Calculated properties

We ran r²SCAN on Ir₂Rh (Immm, no. 71) and found that its shear modulus is 215 GPa and its Young's modulus (Y) is 535 GPa. When SnS (stannous sulfide) (R3, no. 146) is calculated with r2SCAN+rVV10, the formation enthalpy is -0.5 eV per atom. Experiment gives SnS (Pnma) a formation enthalpy of -100 kJ/mol (298 K). We ran r2SCAN+rVV10 on C₆LiNa₅O₁₂ (P1, no. 1) and found that its calculated bandgap energy is 3.6 eV. We ran r2SCAN+rVV10 on Ca₅N₃ (C2/m, no. 12) and found that its formation enthalpy is -0.9 eV per atom. We ran the study of doping limits (r2SCAN, against HSE06's band edges) on Cu₃Lu₃Sb₄ (I-43d, no. 220) and found that its p-type pinning energy relative to the VBM is -0.78 eV and its n-type doping limit below the CBM is 0.07 eV. When HfPd2Zn (Fm-3m) is calculated with r²SCAN, the mean atomic volume is 16 Å³/atom. When Ag3TaTe3Se (R3m) (donors: 5, acceptors: 5, bias: 0.3) is calculated with HSE06 with spin-orbit coupling, the calculated smallest vertical gap relative to the band gap Eg is 0.55 eV and the DOS effective mass of electrons in the n region is 2.93 m_0. When the HfPt₂ (210) surface (Fm-3m, no. 225) is calculated with r²SCAN (remark: perhaps lowered by a distortion), the surface energy per unit area is 1.1 J/m^2. When AsBa₆Mo₅O₂₄ (P-1, no. 2) is calculated with HSE, the calculated bandgap energy is 1.9 eV. We ran r2SCAN+rVV10 on SrTh3RuS3 (Pm-3m) and found that its bulk elastic modulus is 93 GPa. When Ge₃Ni₂Rh (Cmmm, no. 65) is calculated with r²SCAN, the mean atomic volume is 15 Å³/atom. We ran r2SCAN+rVV10 on the Ba₂NbSi₂ (010) surface (Ibam, no. 72) and found that its surface energy per unit area is 0.5 J/m^2. We ran r²SCAN on CsN₃₆Si₁₈Ta₆W₃ (P-6m2, no. 187) (remark: the magnetic order is undecided) and found that its net spin moment is 0.0 μB/atom. We ran r²SCAN on a neutral Pt vacancy in Hf3PdPtAuAl2Sb (P3m1) (Pt-rich) and found that its defect formation energy is 4.7 eV. We ran r²SCAN on La2SnO (I-42d) and found that its mean atomic volume is 28 Å³/atom. When the hexagonal close-packed zirconium (20-21) surface is calculated with r²SCAN, the work function is 3.7 eV. In the lab, Zr (P63/mmc) shows a work function of 4.12 eV (thermionic emission).